DFT results

hybrid DFT (HSE06) gives the (001) surface of NaCuZrTe3 (Pnma) (16.3 Å film) a calculated bandgap of 0.82 eV. DFT (PBEsol) gives Sn3SiGe (R3m) a mixing enthalpy with respect to R3m Sn₃Ge₂ and R3m Sn₃Si₂ of 2.759 meV/atom. r2SCAN+rVV10 gives a neutral vacant Cl site in CdCl₆CsTl (P312, #149) (relative to the pure elements, supercell of 27 atoms) a formation energy of 2.00 eV. HSE03 gives a neutral vacant As site (site 6 of 6) in Al₇As₆P (R3m, #160) (calculated in a cell of 42 atoms) (remark: doubtful) a calculated largest gap near EF of 0.841 eV. MN15-L predicts that B₃Ga₂P₅ (Cm, #8) has a median optical transition energy of 5.762 eV. DFT (PBEsol) gives Heusler Co₂GeMn a mean atomic volume of 11.3 Å³/atom. hybrid DFT (HSE06) predicts that a Ge-on-Si substitution in half-Heusler AlLiSi (1/16 substitution) has a calculated largest gap near EF of 0.435 eV and a calculated electronic gap between occupied and empty levels of 0.435 eV. DD-RSH-CAM gives Br substituting for Cl (2-fold site) in H4CdCN2OCl2 (P-1) (1 in 8) a calculated largest gap near EF of 7.276 eV and a calculated electronic gap between occupied and empty levels of 7.276 eV.